Simulation summary

We ran r2SCAN on Cd<sub>Ag</sub> (site 3 of 7) in Ag-Al compound Ag<sub>7</sub>Al<sub>3</sub> (space group Pm) (sublattice concentration 1/28) and found that its substitution energy is -0.05 eV. We ran PBEsol on the (100) surface plane of Ta-Ru compound Ta<sub>4</sub>Ru (space group I4/m) (3.6-Å-thick slab) and found that its work function is 4.07 eV. When the (110) surface plane of Ta-W-Mo compound TaW<sub>5</sub>Mo<sub>4</sub> (space group P4/mmm) (6.7-Å-thick slab) is calculated with HSE06, the density of states within about 0.2 eV of the Fermi level is 0.774 states/eV per atom. We ran HSE06 on Al<sub>Be</sub><sup>×</sup> in BeInAlSe<sub>4</sub> (beryllium indium aluminum selenide) (space group I-4) (supercell size: 56 atoms, reference: pure elements) (remark: doubtful: it includes the strain energy of another functional's geometry) and found that its defect formation energy is 0.80 eV. When the (100) surface of Zr2InAl (space group I-4m2) (8.3 Å film) is calculated with LDA (remark: doubtful: it includes the strain energy of another functional's geometry), the surface energy is 1.79 J/m². We ran PBEsol on Se<sub>P</sub><sup>×</sup> in SrLaPSe (space group R3m) (supercell size: 28 atoms, reference: pure elements) (remark: doubtful) and found that its defect formation energy is -1.52 eV. We ran WC on Hf<sub>2</sub>SnN<sub>4</sub> (hafnium tin nitride) (space group Cmcm) (remark: doubtful: it includes the strain energy of another functional's geometry) and found that its energy of formation is -0.96 eV per atom. When the (001) surface plane of ordered PbSe<sub>0.75</sub>Te<sub>0.25</sub> (space group P2<sub>1</sub>/m) (10.1-Å-thick slab) is calculated with SCAN (remark: doubtful: it includes the strain energy of another functional's geometry), the surface energy is 0.36 J/m². When aluminum-site vanadium (next to 1 N) in Al<sub>6</sub>C<sub>3</sub>N<sub>2</sub> (space group R-3m) (sublattice concentration 1/24) is calculated with CAM-B3LYP (remark: doubtful: the moment doesn't fit the electron count, so bands are partly filled on this k-mesh), the net spin moment of the cell is 2.5 μB and the largest spin moment on one atom is 1.782 μB. We ran HSE06+D3 on Ti2Se5S (space group Pm) and found that its energy of mixing from TiS3 and TiSe3 in the P21/m structure is 5.087 meV/atom. We ran r2SCAN on the (001) surface plane of Y-Pt-Al compound Y<sub>2</sub>Pt<sub>6</sub>Al (space group C2/m) (6.0-Å-thick slab) and found that its mean distance to the nearest neighbour is 2.551 Å, its distance between the film's outermost nuclei is 3.601 Å and its shortest distance between two atoms is 2.432 Å. We ran r2SCAN on RuNi<sub>3</sub>GeSi<sub>3</sub> (space group R3) and found that its lattice constant a is 6.391 Å, its lattice constant c is 8.062 Å, its density is 7.583 g/cm³, its mean distance to the nearest neighbour is 2.378 Å and its mean distance from Ru to its 13 nearest neighbours is 2.634 Å. We ran r2SCAN on Co<sub>V</sub> in L12 VRh<sub>3</sub> (sublattice concentration 1/8) and found that its substitution energy is 1.72 eV. When V<sub>Zr</sub><sup>×</sup> (next to 6 Mg and 6 Zr) in Mg-Zr compound Mg<sub>4</sub>Zr<sub>5</sub> (space group I4/mmm) (27 atoms/cell) is calculated with r2SCAN (remark: doubtful: the average over energy may be far from the value at the Fermi level itself, and can even change the other way), the density of states within about 0.4 eV of the Fermi level is 0.960 states/eV per atom. We ran SevenNet-l3i5+D3(BJ) (machine-learned potential) on a 2D sheet of SnAu<sub>2</sub>F<sub>8</sub> (tin gold fluoride) (space group P-1) (1L) and found that its cleavage energy is 0.26 J/m². We ran WC on ordered InTe<sub>0.5</sub>Se<sub>0.5</sub> (space group R-3m) and found that its density of states within about 0.2 eV of the Fermi level is 0.492 states/eV per atom and its mean Fermi velocity is 7.959 10⁵ m/s.